First-principles data

RPBE//r2SCAN+rVV10 run on CoCl2(10-14), reaction Co* + 2 Cl* + 2 PEt3(g) → Co vacancy + CoCl2(PEt3)2(g) at a top Co atom (originally bonded to 5 Cl), 1.49 nm² cell (remark: not checked against measurements; another spin state is close in energy) finished: overall energy of reaction per atom etched = -1.16 eV
HSE06 on r2SCAN geometries run on low-density amorphous InGaZnO4 (5.53 g/cm³), O atom (bonded to 3 In and 1 Zn; 3.69 Å from the defect) at interstitial H (charge -1; as H on metal; nearest metals Zn at 1.6 Å, In at 2.0 Å, Zn at 3.2 Å, Zn at 3.3 Å and In at 3.7 Å) (remark: such values missed their lab check; a learned potential made the glass; usually not the lowest form at this charge) finished: ¹⁷O NMR quadrupolar coupling parameter C_Q = -3.40 MHz
ωB97M-V/SMD//B3LYP-D4 run on the aqueous cleavage of the Si-O bond of Si(OSiH3)2F-OSiH3 (a cluster model of SiO2) by F⁻, 3 further explicit waters, etchant at 1 mol/L, associative path (remark: this method missed its lab check) finished: ΔE‡_elec(gas) contribution to ΔG‡ (25 °C) = -30.4 kJ/mol, continuum solvation component of the Gibbs free energy barrier at 25 °C = 21.6 kJ/mol, ΔZPE term of the free-energy barrier ΔG‡ at 25 °C = 7.6 kJ/mol, thermal enthalpy contribution to ΔG‡ at 25 °C = -13.6 kJ/mol, entropy term (-TΔS) of the free energy barrier at 25 °C = 91.6 kJ/mol
DFT (r2SCAN) run on Mn substituting for Cu at the coincidence interface of Al-terminated θ-CuAl2(001) with O-terminated α-quartz SiO2(0001), solute replacing Cu, d = 2.3 Å from the interface plane, solute density 1/1.08 nm⁻², coincidence cell 3:5, twist 15°, ε(SiO2) = 3.5%, -0.4% (remark: not checked against measurements; an idealized interface, with no sites tried inside the SiO2; the partner has distorted) finished: segregation energy E_seg (zero: solute substituting in bulk CuAl2, negative: bound) = 0.21 eV
PBEsol with a finer k-mesh on r2SCAN+rVV10 geometries run on a shorted capacitor of tetragonal (P4mm) PbTiO3 (001) between Pt(001) electrodes, 17 cation planes thick, ending in PbO, fcc Pt strained to fit the film, abrupt single-domain model, with Sr in place of all the outermost cations at its top interface (remark: not checked against measurements) finished: energy asymmetry between the polar states, E(Pup) − E(P_down) = 0.39 J m-2
rev-vdW-DF2 run on C at the Se site of monolayer PdSe2 in the pentagonal phase (free-standing) (remark: not checked against measurements) finished: formation energy when neutral (from graphite and solid Se) = 3.07 eV
B3LYP-D4/C-PCM with no outer waters run on [VOF3(OH)(H2O)]⁻(aq), geometry: distorted octahedral, multiplicity: 1 finished: max. harmonic vib. freq. = 3845 cm-1
PBEsol + Boltzmann transport with a constant mean free path run on AuCu3-type MgPd3, DFT-r2SCAN optimised crystal structure (remark: the same calculation in r2SCAN missed its lab check) finished: Hall carrier density at 295 K from the absolute value of the average Hall coefficient = 37.4 ×10²² cm⁻³, Hall mobility per nm of mean free path at 295 K = 0.216 cm²/Vs
r2SCAN ΔSCF on r2SCAN+rVV10 geometries run on unpassivated silicon (100) in the p(2×2) tilted-dimer structure, Cl atom (in Cl2Sn; bonded to Sn, and to Si of the surface; one of 2 alike) of reacted SnCl4 (split into Cl2Sn (on Si) and 2 × Cl (on Si)), 0.85 nm⁻² coverage (remark: not checked against measurements; other products may be lower) finished: Cl 2p3/2 core-electron binding energy shift (ΔCEBE) relative to Cl bound to Sn in an isolated SnCl4 molecule = -2.01 eV, initial-state Cl 2p3/2 chemical shift referenced to Sn-bonded Cl in the free SnCl4 molecule = 0.21 eV, final-state contribution to the Cl 2p3/2 core-level shift relative to Cl bonded to Sn in gas-phase SnCl4 = -2.22 eV
transition-state theory on HSE06-D3(BJ)//r2SCAN+rVV10 run on hydroxylated monoclinic ZrO2(-111) facet bearing 4.5 bridging OH groups per square nanometer, reaction O-H* + Hf(NMe2)4 → O-Hf(NMe2)3* + HNMe2 (Hf(NMe2)4 = tetrakis(dimethylamido)hafnium) at a full inhibitor layer of bis(dimethylamino)dimethylsilane (bound by SiMe2(NMe2)2 + H* → SiC4H12N* + C2H7N; 2.3 per nm²), less one molecule per cell,, A = 1.33 nm², P = 10 Pa (remark: not checked against measurements; with estimated vibrations) finished: activation energy for reaction out of the adsorbed state from the Arrhenius equation at 250 °C = 0.46 eV, log10(k/s⁻¹) from the adsorbed state at 250 °C = 8.7, log10 kr (reverse reaction, kr in s⁻¹) at 250 °C = 8.3, log10 of the reaction probability at 250 °C = 0.0
DFT (PBEsol) run on monoclinic (P21/c) ZrO2 in which Si takes 12.5% of the metal sites by successively filling neighbouring metal planes normal to the a axis of the polar structure, σ = 0, Zr28Si4O64 supercell finished: mean static dielectric constant at fixed strain = 19.8, ε_min^S (static, smallest principal value) = 16.4, intermediate principal value of the clamped static dielectric tensor = 20.9, highest principal component of the static clamped-strain permittivity = 22.3
DD-r2SCAN + one-dimensional multiphonon theory with HSE06 coupling run on α-aluminum(III) oxide (space group R-3c), vacant aluminum site (Va_Al), spin-polarized, total moment 2 μB at charge state -1 and 1 μB at charge state -2, not the lowest-energy structure but a metastable one at charge state -1 (remark: from an extrapolated curve; near or past the s-wave limit, so it only shows fast capture; such values missed their lab check badly, and real capture can be far faster) finished: direct multiphonon hole capture cross-section at room temperature, charge state -2 = 1.8e-15 cm²